{"formula": "CsCu3TiSe4", "sg": "#40", "xc": "DFT-PBE", "mass per unit volume [g/cm³]": 4.86, "energy relative to the most stable decomposition products [meV per atom]": -13, "cohesive energy Ec [eV atom⁻¹]": 3.75}
{"formula": "Cs2FeCrF8", "sg": "P-62m", "xc": "r2SCAN+rVV10", "computed minimum direct energy gap [eV]": 1.33}